Relaxed structures from a DFT study of these cases:
- Mg on Ga's site with added H near the interface of amorphous Al2O3 on β-Ga2O3(-201)
- Mg on Ga's site near the interface of amorphous Al2O3 on β-Ga2O3(-201)

They can include metastable forms and reference structures, such as a clean host or a free molecule. Learned potentials proposed many of the starting structures, and made any amorphous part.

A periodic cell (Al48Ga59HMgO162), relaxed in r2SCAN:
271
Lattice="10.5862 0 0 0.3246 10.5813 0 0 0 25.3893" pbc="T T T"
Al 0.458 9.935 0.028
Ga 5.967 8.68 0.124
Ga 3.676 6.658 0.218
Ga 9.876 2.255 0.345
Ga 7.825 0.143 0.417
Ga 1.687 4.236 0.445
O 3.376 4.855 0.822
O 5.446 6.94 0.784
O 7.602 9.075 1.035
O 0.981 2.671 1.085
O 0.395 5.515 1.072
O 4.762 9.952 1.102
O 9.588 0.469 1.177
O 3.88 1.911 1.238
O 6.203 4.019 1.16
O 8.384 6.132 1.161
O 6.65 1.432 1.264
O 2.606 7.693 1.282
O 10.486 8.491 1.307
O 1.846 10.429 1.312
O 8.809 3.385 1.407
Ga 6.455 5.881 2.02
Ga 4.34 3.76 2.086
Ga 2.076 1.6 2.229
Ga 1.037 7.186 2.245
Ga 8.689 8.023 2.183
Ga 3.211 9.275 2.166
Ga 5.068 0.79 2.419
Ga 7.269 2.894 2.482
Ga 9.381 4.945 2.477
Ga 10.841 10.111 2.627
O 4.938 5.307 3.128
O 2.763 3.209 3.162
O 7.12 7.357 3.154
O 3.316 0.385 3.295
O 5.505 2.524 3.333
O 9.892 6.715 3.256
O 7.665 4.634 3.357
O 2.072 6.027 3.421
O 4.288 8.185 3.41
O 1.487 8.832 3.404
O 0.628 1.075 3.486
O 9.258 9.445 3.453
O 6.456 10.251 3.507
O 8.325 1.763 3.601
O 10.523 3.925 3.566
Ga 3.782 6.495 3.953
Ga 5.987 8.531 4.014
Ga 1.66 4.356 4.07
Ga 7.794 0.097 4.157
Ga 10.01 2.262 4.151
Ga 9.75 6.887 5.129
Ga 3.191 0.527 5.153
Ga 5.378 2.649 5.192
Ga 7.561 4.769 5.206
Ga 1.376 8.961 5.247
O 4.896 0.959 5.709
O 9.266 5.207 5.719
O 0.848 7.281 5.727
O 3.067 9.435 5.737
O 7.071 3.087 5.758
O 4.226 3.845 5.938
O 1.497 4.491 5.931
O 6.409 5.961 5.943
O 3.664 6.609 5.858
O 8.601 8.062 5.937
O 5.861 8.707 5.894
O 7.685 0.262 5.997
O 2.058 1.726 5.953
O 9.87 2.394 5.998
O 10.787 10.175 5.974
Ga 4.85 5.387 6.934
Ga 1.895 6.243 6.949
Ga 4.092 8.358 6.934
Ga 0.505 1.139 6.986
Ga 8.109 2.027 7.014
Ga 2.679 3.254 6.971
Ga 10.289 4.146 6.983
Ga 7.055 7.492 6.955
Ga 9.231 9.59 6.988
Ga 6.255 10.485 6.969
O 2.517 7.792 7.943
O 9.318 0.779 8.006
O 6.545 1.451 8.002
O 0.92 2.909 7.993
O 8.726 3.576 8.009
O 3.113 5.03 7.977
O 0.346 5.662 7.989
O 5.274 7.12 7.965
O 7.454 9.231 7.989
O 4.716 9.896 7.962
O 1.55 0.071 8.198
O 3.727 2.191 8.195
O 8.089 6.424 8.204
O 10.267 8.519 8.202
O 5.865 4.353 8.252
Ga 3.244 0.505 8.759
Ga 5.403 2.652 8.782
Ga 7.576 4.767 8.796
Ga 9.784 6.849 8.793
Ga 1.373 8.975 8.777
Ga 2.927 5.162 9.828
Ga 5.167 7.306 9.814
Ga 9.2 0.91 9.866
Ga 0.791 3.052 9.857
Ga 7.342 9.365 9.856
O 0.301 1.377 10.418
O 2.504 3.465 10.393
O 6.868 7.675 10.411
O 9.021 9.819 10.425
O 3.126 0.664 10.612
O 8.038 2.116 10.633
O 5.306 2.788 10.646
O 10.213 4.242 10.632
O 4.585 5.679 10.565
O 1.775 6.316 10.61
O 4.029 8.489 10.562
O 1.177 9.177 10.601
O 6.184 10.575 10.613
O 7.46 4.886 10.664
O 9.647 6.992 10.652
Ga 1.349 0.273 11.622
Ga 6.484 1.516 11.64
Ga 3.532 2.389 11.641
Mg 2.377 7.946 11.625
Ga 4.62 9.966 11.612
Ga 8.68 3.657 11.655
Ga 5.742 4.487 11.701
Ga 0.279 5.785 11.676
Ga 7.913 6.635 11.691
Ga 10.09 8.746 11.661
H 3.989 6.309 11.869
O 1.984 1.816 12.635
O 4.745 1.176 12.706
O 6.942 3.293 12.744
O 4.154 3.92 12.67
O 6.36 6.045 12.704
O 8.52 8.181 12.66
O 2.902 9.661 12.669
O 10.708 10.287 12.658
O 9.703 2.584 12.847
O 9.122 5.408 12.767
O 3.626 6.677 12.76
O 0.641 7.517 12.791
O 5.685 8.907 12.845
O 7.517 0.46 12.851
O 1.304 4.672 12.864
Ga 9.218 0.902 13.357
Ga 0.811 2.989 13.39
Ga 7.375 9.365 13.413
Ga 2.969 5.037 13.497
Ga 5.271 7.266 13.508
Al 2.799 9.761 14.418
Al 4.672 1.225 14.504
Al 6.893 3.388 14.541
Al 9.14 5.498 14.588
Al 0.552 7.645 14.58
O 6.296 1.77 15.01
O 4.457 10.17 14.95
O 8.548 3.88 15.086
O 0.189 5.975 15.123
O 2.184 8.231 15.115
O 1.301 0.256 15.155
O 9.086 0.991 15.196
O 0.748 2.932 15.226
O 5.675 4.543 15.222
O 3.53 2.33 15.349
O 2.909 5.092 15.286
O 8.009 6.681 15.314
O 5.317 7.367 15.333
O 7.262 9.493 15.258
O 9.993 8.76 15.402
Al 1.863 1.728 16.015
Al 6.444 6.079 15.957
Al 7.311 0.681 16.118
Al 4.08 3.902 16.117
Al 9.644 2.738 16.219
Al 5.564 9.073 16.169
Al 10.507 10.361 16.172
Al 8.468 8.3 16.43
Al 1.35 5.165 16.453
Al 2.347 8.315 16.932
O 5.654 0.129 17.077
O 0.113 1.381 17.13
O 7.976 2.256 17.079
O 10.479 4.18 17.195
O 8.724 10.199 17.236
O 1.515 6.792 17.338
O 6.744 8.067 17.333
O 3.951 9.053 17.253
O 2.65 4.173 17.428
O 6.942 5.242 17.415
O 1.051 9.458 17.445
O 2.613 1.045 17.55
O 5.096 3.517 17.676
O 9.317 7.192 17.705
Al 4.096 0.144 17.922
Al 6.981 3.401 18.107
Al 1.085 0.428 18.286
Al 8.228 5.938 18.378
Al 3.805 4.111 18.731
Al 0.34 7.427 18.69
Al 7.791 0.536 18.817
Al 10.222 4.098 18.927
O 8.471 4.247 19.003
Al 6.624 8.264 19.111
O 6.622 1.91 19.177
O 10.707 5.745 19.555
O 2.095 7.897 19.634
O 4.365 0.439 19.672
O 4.17 5.558 19.663
O 7.484 6.804 19.725
O 4.919 8.336 19.71
O 7.541 9.628 19.703
O 9.141 0.685 19.89
O 0.468 2.866 19.863
O 10.297 8.584 19.923
O 1.166 0.166 19.956
O 3.484 2.934 20.007
Al 3.604 7.172 20.116
Al 5.211 2.06 20.285
Al 1.939 3.062 20.83
Al 4.41 9.707 20.799
Al 10.526 1.269 20.903
Al 1.227 9.099 20.855
Al 9.052 9.602 20.866
O 5.812 3.715 20.973
Al 5.028 5.295 21.343
Al 0.327 5.82 21.306
Al 7.986 6.494 21.4
O 1.663 4.655 21.674
O 9.241 5.237 21.839
O 4.086 6.858 21.802
O 2.912 9.422 21.772
O 8.642 8.031 21.929
O 10.598 10.237 21.922
O 5.391 1.47 21.982
O 1.572 1.815 21.961
O 0.9 7.323 22.006
O 6.406 6.235 22.079
O 5.543 9.311 22.086
O 9.495 2.207 22.237
O 8.14 10.55 22.317
Al 6.157 0.064 22.749
Al 5.606 3.132 22.768
O 4.288 4.405 22.771
Al 5.481 7.637 22.829
Al 8.891 3.733 22.897
Al 9.258 0.643 23.215
Al 2.647 4.755 23.176
O 7.193 3.701 23.494
Al 3.1 9.406 23.562
Al 1.736 1.714 23.685
Al 0.974 7.366 23.739
Al 8.623 8.285 23.679
O 6.914 7.957 23.996
O 3.054 0.526 24.107
O 2.06 3.401 24.156
O 2.189 6.128 24.218
O 9.861 7.035 24.243
O 4.264 8.153 24.191
O 1.521 8.948 24.264
O 0.234 1.023 24.361
O 5.272 2.415 24.413
O 9.754 4.139 24.41
O 9.409 9.724 24.403
O 6.2 10.494 24.505
O 8.257 1.668 24.677
Al 4.489 0.968 25.149
Al 6.821 2.88 25.151
Al 9.579 5.651 25.299

A periodic cell (Al48Ga59HMgO162), relaxed in r2SCAN:
271
Lattice="10.5862 0 0 0.3246 10.5813 0 0 0 25.3893" pbc="T T T"
Al 0.459 9.937 0.025
Ga 5.97 8.682 0.122
Ga 3.679 6.66 0.212
Ga 9.879 2.255 0.341
Ga 7.828 0.143 0.413
Ga 1.69 4.237 0.442
O 3.378 4.858 0.82
O 5.448 6.942 0.783
O 7.604 9.077 1.035
O 0.983 2.673 1.085
O 0.395 5.516 1.07
O 4.765 9.954 1.101
O 9.591 0.469 1.176
O 3.883 1.912 1.237
O 6.208 4.02 1.158
O 8.386 6.133 1.158
O 6.654 1.432 1.262
O 2.611 7.694 1.281
O 10.489 8.492 1.305
O 1.85 10.432 1.31
O 8.813 3.386 1.403
Ga 6.459 5.884 2.016
Ga 4.344 3.762 2.081
Ga 2.081 1.602 2.227
Ga 1.04 7.189 2.239
Ga 8.692 8.024 2.18
Ga 3.216 9.277 2.162
Ga 5.075 0.789 2.414
Ga 7.276 2.895 2.478
Ga 9.385 4.945 2.47
Ga 10.845 10.114 2.625
O 4.943 5.31 3.123
O 2.767 3.212 3.157
O 7.125 7.358 3.152
O 3.322 0.385 3.295
O 5.513 2.523 3.326
O 9.896 6.716 3.253
O 7.674 4.635 3.357
O 2.074 6.033 3.418
O 4.294 8.19 3.408
O 1.493 8.835 3.402
O 0.633 1.077 3.485
O 9.265 9.444 3.453
O 6.462 10.253 3.506
O 8.333 1.763 3.598
O 10.523 3.928 3.565
Ga 3.786 6.5 3.943
Ga 5.993 8.532 4.013
Ga 1.661 4.36 4.058
Ga 7.801 0.098 4.153
Ga 10.016 2.263 4.15
Ga 9.752 6.893 5.122
Ga 3.206 0.518 5.152
Ga 5.398 2.645 5.182
Ga 7.58 4.769 5.205
Ga 1.383 8.967 5.243
O 4.907 0.961 5.709
O 9.281 5.215 5.731
O 0.85 7.288 5.726
O 3.073 9.431 5.746
O 7.09 3.085 5.752
O 3.67 6.612 5.85
O 2.066 1.717 5.945
O 4.238 3.846 5.902
O 1.499 4.493 5.922
O 6.427 5.972 5.925
O 8.608 8.065 5.939
O 5.867 8.712 5.893
O 7.696 0.263 5.993
O 9.881 2.398 5.998
O 10.797 10.178 5.974
Ga 2.696 3.243 6.931
Ga 4.877 5.386 6.899
Ga 1.903 6.25 6.928
Ga 4.102 8.358 6.948
Ga 0.512 1.142 6.987
Ga 8.123 2.033 7.014
Ga 10.306 4.151 6.991
Ga 7.057 7.498 6.958
Ga 9.239 9.594 6.983
Ga 6.266 10.484 6.965
O 3.131 5.013 7.912
O 9.329 0.782 8.003
O 6.567 1.442 8.001
O 0.934 2.914 7.993
O 8.745 3.581 8.02
O 0.382 5.666 8.019
O 5.281 7.122 7.962
O 2.522 7.779 7.96
O 7.463 9.232 7.986
O 4.723 9.906 7.962
O 1.562 0.078 8.2
O 3.744 2.203 8.185
O 5.898 4.322 8.195
O 8.097 6.423 8.2
O 10.279 8.524 8.198
Ga 3.256 0.518 8.764
Ga 5.429 2.639 8.784
Ga 7.579 4.769 8.803
Ga 9.785 6.855 8.782
Ga 1.384 8.986 8.776
Ga 3.107 5.02 9.728
Ga 5.165 7.29 9.838
Ga 9.201 0.91 9.862
Ga 0.786 3.061 9.858
Ga 7.343 9.371 9.853
O 0.303 1.379 10.409
O 2.512 3.438 10.381
O 4.7 5.587 10.411
O 6.88 7.676 10.397
O 9.032 9.813 10.409
O 5.87 0.009 10.607
O 3.131 0.669 10.616
O 8.041 2.116 10.629
O 5.306 2.787 10.645
O 9.715 6.978 10.649
O 4.042 8.501 10.564
O 1.202 9.148 10.607
O 10.235 4.253 10.669
O 7.487 4.897 10.671
O 1.975 6.203 10.727
H 2.567 6.05 11.497
Ga 1.35 0.296 11.627
Ga 6.485 1.529 11.649
Ga 10.096 8.746 11.65
Ga 4.641 9.983 11.61
Ga 3.539 2.396 11.668
Ga 8.665 3.647 11.656
Ga 5.707 4.528 11.712
Ga 7.875 6.641 11.705
Mg 2.447 8.037 11.717
Ga 0.195 5.776 11.786
O 1.975 1.841 12.63
O 8.517 8.182 12.637
O 10.707 10.29 12.643
O 4.749 1.187 12.715
O 6.933 3.301 12.739
O 4.131 3.948 12.663
O 6.322 6.067 12.699
O 2.905 9.723 12.689
O 7.517 0.449 12.845
O 9.099 5.417 12.796
O 0.633 7.505 12.786
O 5.671 8.905 12.833
O 9.705 2.589 12.851
O 1.322 4.694 12.881
O 3.46 6.771 12.915
Ga 9.216 0.901 13.359
Ga 0.815 3.013 13.403
Ga 7.356 9.348 13.41
Ga 3.002 5.113 13.543
Ga 5.132 7.26 13.45
Al 2.794 9.765 14.442
Al 4.67 1.218 14.517
Al 6.881 3.385 14.539
Al 9.131 5.495 14.625
Al 0.554 7.639 14.591
O 6.296 1.765 15.009
O 4.456 10.165 14.956
O 8.536 3.873 15.093
O 0.186 5.97 15.129
O 2.161 8.249 15.139
O 1.29 0.263 15.161
O 9.083 0.99 15.197
O 0.738 2.934 15.235
O 5.657 4.53 15.216
O 2.892 5.054 15.333
O 8.005 6.683 15.321
O 5.323 7.376 15.301
O 7.262 9.493 15.253
O 3.525 2.316 15.361
O 9.985 8.757 15.397
Al 6.422 6.081 15.927
Al 1.853 1.73 16.027
Al 7.304 0.67 16.116
Al 4.069 3.884 16.135
Al 9.634 2.729 16.226
Al 5.558 9.056 16.157
Al 10.501 10.357 16.175
Al 8.459 8.299 16.427
Al 1.346 5.148 16.472
Al 2.339 8.309 16.948
O 5.65 0.124 17.073
O 0.107 1.379 17.136
O 7.97 2.245 17.089
O 10.459 4.178 17.199
O 8.723 10.194 17.234
O 1.507 6.784 17.348
O 6.739 8.072 17.332
O 3.946 9.045 17.256
O 6.925 5.243 17.394
O 2.621 4.141 17.465
O 1.039 9.454 17.453
O 2.607 1.034 17.554
O 5.084 3.515 17.686
O 9.308 7.191 17.704
Al 4.094 0.135 17.92
Al 6.97 3.402 18.106
Al 1.078 0.422 18.29
Al 8.204 5.943 18.363
Al 3.794 4.106 18.746
Al 0.326 7.424 18.69
Al 7.786 0.542 18.812
Al 10.205 4.102 18.932
O 8.452 4.255 18.999
Al 6.618 8.27 19.107
O 6.614 1.912 19.18
O 10.7 5.745 19.559
O 2.093 7.9 19.634
O 4.362 0.437 19.671
O 4.164 5.557 19.669
O 7.472 6.806 19.72
O 4.915 8.336 19.713
O 7.536 9.633 19.701
O 9.135 0.686 19.889
O 0.454 2.87 19.869
O 10.292 8.584 19.923
O 1.161 0.168 19.96
O 3.481 2.929 20.023
Al 3.6 7.172 20.118
Al 5.206 2.058 20.288
Al 1.929 3.062 20.831
Al 4.404 9.707 20.799
Al 10.519 1.27 20.902
Al 1.222 9.099 20.855
Al 9.046 9.604 20.861
O 5.808 3.716 20.976
Al 5.025 5.296 21.345
Al 0.323 5.821 21.307
Al 7.981 6.494 21.392
O 1.659 4.657 21.676
O 9.236 5.237 21.838
O 4.082 6.859 21.805
O 2.907 9.423 21.773
O 8.637 8.03 21.923
O 10.592 10.237 21.922
O 5.388 1.471 21.985
O 1.564 1.816 21.963
O 0.898 7.324 22.005
O 6.404 6.236 22.078
O 5.537 9.312 22.088
O 9.488 2.207 22.237
O 8.136 10.547 22.318
Al 6.154 0.064 22.748
Al 5.604 3.134 22.768
O 4.288 4.409 22.776
Al 5.479 7.638 22.828
Al 8.888 3.734 22.895
Al 9.255 0.643 23.213
Al 2.645 4.757 23.175
O 7.191 3.703 23.495
Al 3.1 9.406 23.561
Al 1.736 1.714 23.684
Al 0.974 7.368 23.737
Al 8.621 8.288 23.672
O 6.913 7.959 23.994
O 3.054 0.527 24.106
O 2.061 3.402 24.155
O 2.187 6.129 24.219
O 9.86 7.038 24.241
O 4.263 8.153 24.192
O 1.522 8.95 24.264
O 0.234 1.024 24.361
O 5.271 2.417 24.414
O 9.755 4.141 24.407
O 9.408 9.724 24.403
O 6.2 10.495 24.505
O 8.258 1.668 24.676
Al 4.489 0.969 25.146
Al 6.822 2.88 25.148
Al 9.58 5.652 25.294

A periodic cell (Al48Ga59HMgO162), relaxed in r2SCAN:
271
Lattice="10.5862 0 0 0.3246 10.5813 0 0 0 25.3893" pbc="T T T"
Al 0.456 9.941 0.024
Ga 5.965 8.685 0.12
Ga 3.674 6.664 0.212
Ga 9.874 2.261 0.341
Ga 7.824 0.148 0.414
Ga 1.685 4.242 0.439
O 3.374 4.862 0.82
O 5.443 6.946 0.783
O 7.599 9.081 1.034
O 0.979 2.679 1.084
O 0.391 5.521 1.07
O 4.76 9.958 1.1
O 9.586 0.474 1.175
O 3.879 1.917 1.235
O 6.202 4.023 1.157
O 8.381 6.136 1.159
O 6.649 1.436 1.264
O 2.605 7.698 1.28
O 10.482 8.497 1.305
O 1.844 10.436 1.309
O 8.809 3.388 1.406
Ga 6.455 5.886 2.014
Ga 4.339 3.765 2.08
Ga 2.075 1.607 2.225
Ga 1.034 7.193 2.24
Ga 8.687 8.028 2.181
Ga 3.208 9.282 2.161
Ga 5.068 0.795 2.415
Ga 7.269 2.898 2.479
Ga 9.38 4.948 2.474
Ga 10.838 10.119 2.624
O 4.938 5.312 3.125
O 2.763 3.213 3.161
O 7.119 7.361 3.153
O 3.314 0.392 3.291
O 5.504 2.529 3.331
O 9.888 6.72 3.252
O 7.664 4.638 3.355
O 2.068 6.033 3.417
O 4.286 8.193 3.406
O 1.484 8.839 3.4
O 0.626 1.081 3.485
O 9.256 9.45 3.453
O 6.456 10.258 3.507
O 8.323 1.769 3.605
O 10.52 3.93 3.566
Ga 3.78 6.502 3.94
Ga 5.986 8.537 4.008
Ga 1.658 4.361 4.064
Ga 7.793 0.102 4.16
Ga 10.009 2.267 4.154
Ga 3.188 0.536 5.147
Ga 9.745 6.893 5.123
Ga 5.378 2.652 5.188
Ga 7.562 4.772 5.203
Ga 1.368 8.974 5.242
O 4.892 0.964 5.708
O 9.265 5.215 5.719
O 0.844 7.291 5.717
O 3.06 9.444 5.727
O 7.066 3.095 5.763
O 3.664 6.613 5.847
O 4.227 3.846 5.939
O 1.496 4.496 5.927
O 6.411 5.964 5.944
O 8.602 8.07 5.937
O 5.859 8.711 5.889
O 7.682 0.269 6
O 2.053 1.729 5.953
O 9.867 2.401 6.001
O 10.781 10.184 5.975
Ga 4.851 5.39 6.923
Ga 1.89 6.253 6.928
Ga 7.059 7.498 6.95
Ga 4.086 8.367 6.913
Ga 0.503 1.142 6.994
Ga 8.105 2.034 7.017
Ga 2.676 3.253 6.966
Ga 10.284 4.151 6.985
Ga 9.232 9.595 6.995
Ga 6.253 10.495 6.971
O 5.268 7.127 7.949
O 2.52 7.794 7.935
O 9.314 0.786 8.009
O 6.538 1.466 8.003
O 0.915 2.913 7.994
O 8.716 3.587 8.01
O 3.109 5.039 7.962
O 0.35 5.667 7.987
O 7.453 9.238 7.989
O 4.715 9.897 7.959
O 1.552 0.068 8.2
O 3.726 2.196 8.195
O 8.088 6.429 8.204
O 10.274 8.521 8.204
O 5.842 4.38 8.281
Ga 3.244 0.507 8.766
Ga 5.397 2.664 8.791
Ga 7.567 4.777 8.806
Ga 9.785 6.852 8.799
Ga 1.381 8.97 8.794
Ga 2.827 5.181 9.779
Ga 5.154 7.407 9.767
Ga 9.198 0.916 9.87
Ga 0.778 3.049 9.861
Ga 7.348 9.379 9.859
O 0.3 1.375 10.416
O 2.493 3.485 10.378
O 6.851 7.688 10.396
O 9.025 9.823 10.423
O 4.003 8.542 10.534
O 5.856 0.006 10.605
O 3.127 0.691 10.615
O 8.038 2.121 10.64
O 10.204 4.25 10.624
O 4.517 5.752 10.567
O 1.729 6.349 10.581
O 1.181 9.176 10.616
O 5.311 2.809 10.658
O 7.441 4.885 10.676
O 9.623 6.994 10.654
H 4.135 6.155 11.436
Ga 1.348 0.279 11.631
Ga 6.486 1.511 11.645
Ga 3.527 2.416 11.646
Ga 4.613 9.991 11.624
Ga 8.688 3.66 11.662
Ga 0.259 5.798 11.687
Ga 7.891 6.643 11.695
Mg 2.394 7.933 11.66
Ga 10.089 8.75 11.668
Ga 5.775 4.457 11.775
O 1.982 1.836 12.628
O 4.747 1.191 12.708
O 4.144 3.953 12.653
O 6.333 6.059 12.69
O 8.505 8.187 12.651
O 2.899 9.684 12.672
O 10.703 10.294 12.659
O 9.716 2.589 12.848
O 6.959 3.28 12.771
O 1.307 4.691 12.847
O 9.109 5.407 12.769
O 3.579 6.73 12.777
O 0.619 7.521 12.794
O 5.674 8.91 12.829
O 7.516 0.455 12.85
Ga 9.216 0.91 13.36
Ga 0.824 3.015 13.397
Ga 7.356 9.36 13.415
Ga 2.973 5.134 13.469
Ga 5.181 7.271 13.479
Al 2.795 9.761 14.423
Al 4.67 1.222 14.509
Al 6.902 3.376 14.57
Al 9.14 5.499 14.591
Al 0.548 7.648 14.585
O 4.456 10.167 14.948
O 6.294 1.761 15.015
O 8.555 3.88 15.092
O 0.188 5.976 15.121
O 2.172 8.239 15.122
O 1.298 0.26 15.156
O 9.084 0.994 15.198
O 0.748 2.937 15.23
O 5.675 4.537 15.213
O 2.895 5.074 15.272
O 8.012 6.683 15.311
O 5.325 7.375 15.317
O 7.261 9.495 15.258
O 3.529 2.324 15.35
O 9.987 8.763 15.402
Al 6.438 6.082 15.935
Al 1.863 1.73 16.015
Al 7.308 0.674 16.121
Al 4.07 3.905 16.103
Al 9.646 2.739 16.223
Al 5.561 9.065 16.164
Al 10.505 10.364 16.172
Al 1.353 5.161 16.444
Al 8.463 8.3 16.427
Al 2.343 8.315 16.934
O 5.651 0.126 17.077
O 0.11 1.383 17.132
O 7.971 2.261 17.075
O 10.477 4.182 17.195
O 8.722 10.203 17.239
O 1.512 6.791 17.338
O 6.744 8.072 17.333
O 3.947 9.051 17.253
O 2.646 4.171 17.425
O 6.935 5.247 17.401
O 1.046 9.459 17.447
O 2.611 1.044 17.55
O 5.093 3.519 17.668
O 9.313 7.194 17.703
Al 4.094 0.142 17.919
Al 6.974 3.406 18.101
Al 1.083 0.428 18.285
Al 8.216 5.944 18.367
Al 3.804 4.113 18.724
Al 0.334 7.428 18.686
Al 7.786 0.539 18.817
Al 10.216 4.105 18.925
O 8.463 4.255 18.997
Al 6.622 8.269 19.108
O 6.617 1.914 19.174
O 10.704 5.749 19.555
O 2.094 7.901 19.633
O 4.361 0.441 19.67
O 4.168 5.559 19.66
O 7.479 6.806 19.721
O 4.917 8.338 19.71
O 7.537 9.632 19.705
O 9.135 0.688 19.891
O 0.461 2.872 19.863
O 10.294 8.586 19.921
O 1.162 0.171 19.955
O 3.482 2.938 20.003
Al 3.602 7.174 20.112
Al 5.207 2.063 20.282
Al 1.935 3.067 20.824
Al 4.406 9.71 20.797
Al 10.522 1.274 20.899
Al 1.224 9.102 20.852
Al 9.049 9.605 20.863
O 5.809 3.718 20.972
Al 5.025 5.298 21.339
Al 0.325 5.824 21.303
Al 7.983 6.496 21.394
O 1.661 4.659 21.672
O 9.239 5.24 21.838
O 4.083 6.861 21.8
O 2.908 9.426 21.771
O 8.638 8.034 21.925
O 10.595 10.24 21.921
O 5.388 1.474 21.98
O 1.569 1.821 21.958
O 0.898 7.326 22.004
O 6.404 6.238 22.076
O 5.537 9.315 22.086
O 9.491 2.211 22.236
O 8.137 10.55 22.318
Al 6.154 0.068 22.746
Al 5.604 3.136 22.764
O 4.287 4.41 22.77
Al 5.478 7.64 22.825
Al 8.888 3.737 22.894
Al 9.255 0.647 23.211
Al 2.645 4.759 23.172
O 7.19 3.706 23.492
Al 3.097 9.409 23.559
Al 1.734 1.718 23.68
Al 0.971 7.371 23.736
Al 8.619 8.291 23.674
O 6.911 7.961 23.993
O 3.051 0.53 24.105
O 2.058 3.406 24.153
O 2.185 6.131 24.218
O 9.858 7.041 24.241
O 4.261 8.156 24.189
O 1.519 8.952 24.264
O 0.232 1.028 24.359
O 5.269 2.419 24.411
O 9.751 4.143 24.409
O 9.406 9.728 24.402
O 6.197 10.498 24.503
O 8.254 1.673 24.676
Al 4.486 0.973 25.145
Al 6.819 2.884 25.146
Al 9.575 5.656 25.295
